Task: estimate the r2SCAN molecular dynamics result for one impact of a neutral 50 eV Ar atom on monoclinic HfO₂(1̄11) after fluorination to a coverage of 18.3 F/nm² (incident along the normal, aimed at a point 0.1 Å from the middle of the widest gap between the top atoms, on a line that passes 1.73 Å from F 1.0 Å above the top and 1.85 Å from F 0.3 Å above the top, slab at 0 K, depths below the host's highest atom, negative above it) (remark: one trajectory, not a mean).
Answer: instantaneous depth of the bombarding particle 0.8 fs into the trajectory -3.90 angstrom, instantaneous depth of the bombarding particle 5 fs into the trajectory -3.25 angstrom, instantaneous depth of the bombarding particle 9.2 fs into the trajectory -2.60 angstrom, instantaneous depth of the bombarding particle 13.4 fs into the trajectory -1.95 angstrom, instantaneous depth of the bombarding particle 17.8 fs into the trajectory -1.31 angstrom and instantaneous depth of the bombarding particle 23.1 fs into the trajectory -0.80 angstrom

Q: What does rev-vdW-DF2//r2SCAN+rVV10 give for EtOH adsorbed on β-Si3N4(0001) with 6.0 NH2 and 6.0 NH per nm² (molecular adsorption, coverage 0.67 nm⁻²) (remark: not checked against measurements)?
A: The ΔE_ads (negative means binding) is -0.52 eV.

Q: What does ωB97X-D3(BJ) give for an intermediate of the gas-phase ligand exchange Ni(CH2CHCH2)Cp + AlI3 → NiCpI + Al(CH2CHCH2)I2 (total spin 0, having both the existing and the new bonds)?
A: The entropy difference ΔS vs. free reactants (298 K, 1 bar) is -185.0 J/(mol K) and the net charge of the first reactant fragment from Hirshfeld population analysis is 0.17 e.

Q: What does rev-vdW-DF2//r2SCAN+rVV10 give for the reaction Ru(cymene)(chd) → C16H21Ru* + H* (by C-H scission; Ru(cymene)(chd) = (1,3-cyclohexadiene)(p-cymene)ruthenium) on amorphous WO3 with 4.1 OH per nm² (a model of tungsten's native oxide) (1.46 nm² cell) (remark: r2SCAN+rVV10 missed its lab check on barriers; a lower path may exist; one patch of a glass that a learned potential made)?
A: The E_TS relative to the separated reactants is 0.47 eV.

Q: What does rev-vdW-DF2 give for an adlayer of CH on W(110) (1.14 nm² cell)?
A: The work function at a coverage of 0.9 per nm² is 4.91 eV, the average Bader charge per adsorbate at a coverage of 0.9 nm⁻² is -1.02 e, the work function at a coverage of 3.5 per nm² is 4.59 eV, the average Bader charge per adsorbate at a coverage of 3.5 nm⁻² is -1.04 e, the work function at a coverage of 5.3 per nm² is 4.40 eV and the average Bader charge per adsorbate at a coverage of 5.3 nm⁻² is -1.00 e.

Q: What does ωB97X-D3(BJ) give for gaseous GaMe(NMe2)2⁺ (doublet, cation of: bis(dimethylamido)(methyl)gallium)?
A: The Ga–C distance (center to ligand) is 1.928 angstrom, the center-to-ligand d_min(Ga–N) is 1.782 angstrom, the maximum centre-to-ligand Ga–N distance is 2.013 angstrom, the C-Ga-N bond angle (min.) is 112 °, the maximum C-Ga-N angle is 140 ° and the N–Ga–N angle is 108 °.

Task: estimate the transition-state theory on r2SCAN+rVV10 result for MoCl5 adsorbed on a full inhibitor layer of trimethoxy(propyl)silane (bound by Si(nPr)(OMe)3 + H* → SiC5H13O2* + CH4O; 2.8 per nm²) on amorphous SiO2 with 4.1 OH per nm² (1.45 nm² cell, gas at 10 Pa) (remark: not checked against measurements; one patch of a glass that a learned potential made; the slab has a lower form; with estimated vibrations).
Answer: log10 of the fractional coverage of physisorbed or chemisorbed intact molecules in equilibrium with the gas at 400 °C, not counting reactions -9.5

Q: What does r2SCAN+rVV10 give for a shorted MIM capacitor with a wurtzite Al₀.₆₇Sc₀.₃₃N(0001) dielectric and Al(111) electrodes (8 cation planes thick, ordered alloy with zigzag chains of the rarer cation, fcc Al strained to fit the film, abrupt single-domain model, with 1/3 F added for each outermost cation at its top interface, polarized toward the top interface, at the interface that the polarization points toward) (remark: not checked against measurements; an electrode reconstructed)?
A: The number of contacts per unit area between film F and electrode Al atoms is 3.6 per nm², the closest F(film)···Al(electrode) contact is 1.78 angstrom, the average contact length d_avg from fluorine in the film to aluminum in the electrode is 1.78 angstrom, the number of contacts per unit area between film Sc and electrode Al atoms is 10.9 per nm², the closest Sc(film)···Al(electrode) contact is 3.28 angstrom and the average contact length d_avg from scandium in the film to aluminum in the electrode is 3.30 angstrom.

Task: estimate the hybrid DFT (HSE06) result for oxygen vacancy near the a-Al₂O₃/a-InGa₃Zn₂O₈ interface (interface 1, depth 5.2 Å into a-Al₂O₃, 4 aluminum neighbors) (remark: one site in one model).
Answer: net magnetic moment (spin only) in charge state +1 1 Bohr magnetons, shortest Al-Al distance across the vacancy in charge state +1 2.80 angstrom and largest Hirshfeld atomic magnetic moment, on Al, in charge state +1 0.37 Bohr magnetons

Task: estimate the DFT (r2SCAN) result for Li2AuGa (F-43m) (remark: not checked against measurements).
Answer: ballistic-limit conductance per cross-sectional area, current crossing the (001) plane 0.848 ×10¹⁵ S/m², ballistic-limit conductance per cross-sectional area, current crossing the (110) plane 0.824 ×10¹⁵ S/m², ballistic-limit conductance per cross-sectional area, current crossing the (111) plane 0.839 ×10¹⁵ S/m² and average Sharvin conductance per unit area over all plane orientations 0.836 ×10¹⁵ S/m²

Task: estimate the hybrid DFT (HSE06) result for the nitrogen–hydrogen complex (N_O–Hᵢ) in baddeleyite (zirconia) (charge +1, spin 1/2, on the O site with 3 Zr at a mean 2.09 Å, about C1 symmetry, nucleus: N with 1 H at 1.03 Å and 3 Zr at 2.21 to 2.37 Å, part of the defect and with the most spin) (remark: this charge is never the stable one).
Answer: smallest-magnitude principal value of the ¹⁴N hyperfine tensor -13.6 MHz, ¹⁴N HFC principal value A_ii (second largest in magnitude) -14.6 MHz, ¹⁴N HFC tensor principal value of greatest magnitude 100 MHz and core-polarization correction to the ¹⁴N Fermi-contact hyperfine coupling -38.0 MHz

Task: estimate the HSE06 ΔSCF on r2SCAN+rVV10 geometries result for an N atom (bonded to 2 C and Ti, and to Si of the surface; one of 2 alike) of intact adsorbed Ti(NMe2)4 on clean Si(100)-p(2×2) surface with asymmetric dimers (adsorbed at a surface density of 0.85 × 10¹⁴ per cm²) (remark: its lab check passed, but had no case like this; partly dissociated, with a bond stretched by over 18%).
Answer: N 1s core-level binding energy (CLBE, from the surface's pre-adsorption vacuum level, aligned to one measured peak) 404.32 eV

Q: What does transition-state theory on r2SCAN+rVV10 (no better than guessing on published processes) give for the initial uptake of tricarbonyl(2,3-dimethylbutadiene)ruthenium after the inhibitor acetylacetone (enol) (100 Pa; a layer with a one-molecule gap in each cell wherever it stays) on uncovered Cu(111) compared with a SiOCH surrogate, methylated amorphous SiO₂ carrying 2.8 Si-bound CH₃ and 1.4 OH per nm² (10 Pa precursor partial pressure) (remark: this method missed its lab check on sticking probabilities; first steps on ideal surfaces, not a film's selectivity; one patch of a glass that a learned potential made; the limits are for a further step that takes 1 s or no time; the slab may have a lower form; this approach missed its lab check on selectivity; uptake on Cu(111) is rough; uptake on SiOCH may be too low)?
A: The lower bound on the orders of magnitude by which uptake is faster on Cu(111) than on SiOCH at 150 °C is 8.6, the lower bound on the orders of magnitude by which uptake is faster on Cu(111) than on SiOCH at 250 °C is 4.3, the lower bound on the orders of magnitude by which uptake is faster on Cu(111) than on SiOCH at 350 °C is 1.4, the upper bound of log_10(r_Cu(111)/r_SiOCH), r = uptake rate, at 150 °C is 13.3, the upper bound of log_10(r_Cu(111)/r_SiOCH), r = uptake rate, at 250 °C is 13.6 and the upper bound of log_10(r_Cu(111)/r_SiOCH), r = uptake rate, at 350 °C is 13.7.

Q: What does HSE06+rVV10 on r2SCAN+rVV10 geometries give for Na single atom on free-standing 1L 1H-MoS₂ with an opposite-face S divacancy at minimum separation, at 2% biaxial tensile strain (remark: not checked against measurements)?
A: The energy barrier for passing through the monolayer from the landing site is 4.01 eV.

Task: estimate the ωB97M-V/SMD//B3LYP-D4 result for the second transition state in the aqueous cleavage of the Si-N bond of SiH-NH at a corner of the cage Si4(NH)6, whose other corners bear H (a cluster model of silicon nitride) by water (helped by H3PO4) (3 further explicit waters, etchant at 1 mol/L, associative path; at this point: Si-N breaks and H transfer).
Answer: Si(central)–N(leaving) Wiberg index 0.36, IAO atomic charge at the Si centre 1.48 e and partial charge on the leaving nitrogen from intrinsic atomic orbital analysis -0.96 e

Q: What does r2SCAN+rVV10 on rev-vdW-DF2 geometries give for one hafnium atom on an unsupported 1H-TaS₂ monolayer with a pair of sulfur vacancies stacked directly above one another in the two faces (remark: this method missed its lab check; noisy, as this method makes the sheet falsely magnetic)?
A: The binding energy at the most stable site, relative to the free atom (positive = bound) is 7.17 eV, the saddle-point energy for permeation relative to the free atom is -4.96 eV, the energy relative to an adatom on the pristine sheet at its deepest site is -0.15 eV and the energy of the penetration transition state referenced to the adatom on the pristine sheet is 2.06 eV.